Relaxed structures from a DFT study of interstitial Al in AlN (P63mc)

They can include metastable forms and reference structures, such as a clean host or a free molecule. Learned potentials proposed many of the starting structures, and made any amorphous part.

A periodic cell (Al81N80, charge -1), relaxed in HSE06:
161
Lattice="-12.4285 0 0 6.2142 -5.3817 9.9579 -1.5536 13.4542 0" pbc="T T T"
Al -6.214 1.787 0.002
Al -3.063 1.782 0.003
Al -10.902 4.444 0
Al -1.526 4.443 0.008
Al -12.428 7.15 0.012
Al -0.006 0.449 1.402
N -7.774 -0.888 1.899
N -4.653 -0.886 1.9
N -9.303 1.789 1.934
N -6.213 1.798 1.898
N -3.125 1.794 1.943
N -10.899 4.433 1.905
N -1.535 4.436 1.918
N -7.771 4.481 1.896
N -4.652 4.483 1.898
N -9.336 7.168 1.891
N -6.206 7.181 1.882
N -3.091 7.163 1.894
N -0.006 7.163 1.906
N -10.899 9.886 1.898
N -7.767 9.873 1.892
N -4.639 9.887 1.893
N -1.548 9.888 1.889
N -10.898 -0.792 2.026
N -1.529 -0.792 2.031
Al -7.741 0.906 2.492
Al -4.687 0.907 2.496
Al -0.002 3.423 2.485
Al -9.324 3.589 2.491
Al -6.208 3.592 2.475
Al -3.109 3.592 2.511
Al -10.891 6.239 2.474
Al -1.544 6.24 2.496
Al -7.768 6.28 2.45
Al -4.651 6.277 2.466
Al -9.333 8.97 2.451
Al -6.204 8.977 2.453
Al -3.096 8.957 2.468
Al -0.007 8.955 2.481
Al -10.887 11.68 2.483
Al -7.767 11.669 2.468
Al -4.648 11.681 2.482
Al -1.552 11.615 2.6
Al -10.634 0.907 2.882
Al -1.796 0.907 2.89
N -0.001 1.552 2.888
N -7.764 6.264 4.343
N -9.324 8.963 4.348
N -6.208 8.966 4.349
N -9.318 -1.813 4.373
N -6.214 -1.778 4.366
N -3.11 -1.808 4.373
N -7.748 0.909 4.389
N -4.676 0.908 4.394
N -9.325 3.571 4.394
N -6.201 3.581 4.375
N -3.114 3.582 4.422
N -4.65 6.274 4.362
N -1.56 6.274 4.399
N 1.549 6.268 4.368
N -3.092 8.958 4.365
N -0.014 8.953 4.373
N 0 -1.807 4.474
N -0.002 3.632 4.456
N -1.714 0.846 4.709
N 1.713 0.841 4.701
Al -7.783 -0.89 4.949
Al 0.001 1.762 4.888
Al -7.764 4.468 4.934
Al -9.325 7.158 4.91
Al -6.21 7.163 4.911
Al -7.768 9.871 4.908
Al -4.646 9.86 4.925
Al 1.542 9.855 4.927
Al -4.645 -0.891 4.951
Al -6.212 1.794 4.991
Al -4.664 4.495 4.984
Al -1.547 4.483 5.008
Al 1.548 4.482 4.996
Al -3.108 7.17 4.976
Al 0.003 7.159 4.976
Al -1.553 9.834 5.015
Al -1.587 -0.956 5.09
Al 1.589 -0.958 5.089
Al -9.23 1.822 5.117
Al -3.2 1.827 5.126
N -6.213 -3.573 6.794
N -3.066 -3.575 6.794
N 3.073 -3.576 6.797
N -7.802 -0.883 6.828
N -4.624 -0.883 6.83
N -7.76 4.433 6.809
N -9.317 7.153 6.788
N -6.214 7.157 6.786
N 0.001 -3.614 6.905
N -6.21 1.776 6.891
N 0.002 1.793 6.881
N -4.672 4.495 6.889
N -1.565 4.493 6.912
N 1.572 4.491 6.902
N -3.116 7.174 6.883
N 0.01 7.171 6.883
N -1.552 -0.935 6.963
N 1.554 -0.941 6.961
N -3.152 1.826 6.99
N 3.15 1.81 6.978
Al -6.214 -1.746 7.329
Al -7.763 6.233 7.336
Al -9.354 8.964 7.308
Al -6.178 8.968 7.306
Al -1.552 0.901 7.449
Al 1.553 0.894 7.447
Al -3.119 -1.82 7.484
Al 0.001 -1.824 7.519
Al 3.123 -1.821 7.485
Al -7.752 0.875 7.513
Al -4.675 0.877 7.516
Al -6.218 3.575 7.466
Al -3.121 3.619 7.515
Al 0.006 3.58 7.453
Al 3.122 3.602 7.498
Al -4.686 6.293 7.473
Al -1.553 6.289 7.478
Al 1.578 6.288 7.473
Al -3.121 8.968 7.479
Al 0.017 8.967 7.479
N -4.55 -4.454 9.122
N 4.551 -4.458 9.125
N -6.215 -1.668 9.165
N -7.764 6.127 9.174
N -1.558 -4.473 9.38
N 1.56 -4.471 9.382
N -3.115 -1.802 9.382
N -0.001 -1.802 9.405
N 3.119 -1.804 9.383
N -4.66 0.877 9.404
N -1.554 0.903 9.371
N 1.552 0.888 9.367
N 4.664 0.873 9.401
N -6.209 3.553 9.369
N -3.119 3.616 9.405
N 0.009 3.607 9.371
N 3.107 3.57 9.391
N -4.718 6.309 9.383
N -1.552 6.302 9.38
N 1.61 6.312 9.384
Al -6.213 -3.506 9.581
Al 3.271 7.247 9.822
Al -6.377 7.252 9.827
Al -1.563 -0.897 9.947
Al 1.565 -0.903 9.95
Al -3.112 1.796 9.945
Al 0.006 1.799 9.932
Al 3.108 1.773 9.948
Al -1.547 4.502 9.949
Al 1.575 4.51 9.945
Al 4.667 4.457 9.928
Al -3.148 -3.599 9.957
Al -4.691 4.511 9.955
Al -3.138 7.188 9.951
Al 0.032 7.191 9.951
